Simulation summary

When a defect pair of N at the O position and Mo at the In position in bixbyite In2O3 (charge +2, C1 symmetry, local vibrational mode: the highest of 4 found about its light atoms, mainly a stretch of Mo-N) is calculated with r²SCAN, the mode kinetic energy fraction on the defect N is 0.84, the fractional contribution to the mode kinetic energy from a Mo neighbour 1.75 Å away from the N of the defect is 0.08 and the vibration angle of the defect's N atom from a ⟨111⟩ direction is 13 deg.
We ran r²SCAN on a defect pair of Si at the Hf position and Si at the Hf position in polar orthorhombic HfO2 (Pca2_1, #29) (charge -2, C1 symmetry, local vibrational mode: the 2nd highest of 7) and found that its mode kinetic energy fraction on O at 1.64 Å from the defect's Si is 0.38, its mode kinetic energy fraction on O at 1.63 Å from the defect's Si is 0.19, its modal KE fraction on the defect Si with the larger d_min(Si–O) is 0.16, its modal KE fraction on the defect Si with the smaller d_min(Si–O) is 0.09, its mode kinetic energy fraction on O at 1.69 Å from the defect's Si is 0.05 and its mode kinetic energy fraction on O at 1.68 Å from the defect's Si is 0.03.
We ran r²SCAN on a defect pair of an interstitial F atom and Ca at the Ga position in GaN (charge -1, C1 symmetry, local vibrational mode: the highest of 9, mostly of atoms other than the defect's F) and found that its mode kinetic energy fraction on N at 2.36 Å from the defect's F is 0.85 and its mode kinetic energy fraction on the defect F is 0.04.